First-principles data

a-SiO2 (4.1 OH/nm²), dicobalt hexacarbonyl tert-butylacetylene adsorbed on a full inhibitor layer of (dimethylamino)trimethylsilane (bound by SiMe3(NMe2) + H* → SiC3H9* + C2H7N; 2.8 per nm²), 1.45 nm² surface unit cell, gas-phase pressure of 10 Pa | transition-state theory on optB88-vdW//r2SCAN+rVV10 (remark: not checked against measurements; one patch of a glass that a learned potential made; the slab has a lower form; with estimated vibrations) | log10(equilibrium coverage) of the molecularly adsorbed species at 250 °C, as a fraction of sites and with reactions neglected -7.2
bare TiN(100), MoO2Cl2 adsorbed on a full inhibitor layer of p-toluidine (bound by toluidine → C7H8N* + ½ H2; 5.6 per nm²), 1.78 nm² cell, gas at 10 Pa | transition-state theory on optB88-vdW//r2SCAN+rVV10 (remark: not checked against measurements; with estimated vibrations) | log10(equilibrium coverage) of the molecularly adsorbed species at 400 °C, as a fraction of sites and with reactions neglected -9.0
(2×1)-O/W(110) with 1/2 ML of O at 3-fold sites, MoCl5 adsorbed on a full inhibitor layer of butanethiol (bound by BuSH → C4H9S* + ½ H2; 5.3 per nm²), less one molecule per cell,, 1.70 nm² surface unit cell, gas-phase pressure of 10 Pa | transition-state theory on rev-vdW-DF2//r2SCAN+rVV10 (remark: not checked against measurements; each molecule is taken to wait as the bound ion; the adsorbed precursor is ionized, so this holds only at about one per cell; the reference layer relaxed to a lower form; with estimated vibrations) | log10(equilibrium coverage) of the molecularly adsorbed species at 400 °C, as a fraction of sites and with reactions neglected -3.4
copper native-oxide model Cu2O(100) (5.6 bridging OH nm⁻²) with the O-WCl4* formed by O-H* + WCl5 → O-WCl4* + HCl, H2 adsorbed, 1.43 nm² surface unit cell, gas-phase pressure of 10 Pa | transition-state theory on optB88-vdW//r2SCAN+rVV10 (remark: not checked against measurements) | log10(equilibrium coverage) of the molecularly adsorbed species at 250 °C, as a fraction of sites and with reactions neglected -10.7